Computed values

At the DD-RSH-CAM with spin-orbit coupling level, half-Heusler TaIrGe shows a calculated excess of the least direct gap over the band gap by DD-RSH-CAM of 0.76 eV.
At the DD-RSH-CAM with spin-orbit coupling level, ZnSnN2 (P-4m2) shows a calculated excess of the least direct gap over the band gap by DD-RSH-CAM of 0.00 eV.
At the DD-RSH-CAM with spin-orbit coupling level, AgAlSiTe4 (I-4) shows a calculated excess of the least direct gap over the band gap by DD-RSH-CAM of 0.41 eV.
At the DD-RSH-CAM with spin-orbit coupling level, (NH4)3CsSn4F12 (P1) shows a calculated excess of the least direct gap over the band gap by DD-RSH-CAM of 0.03 eV.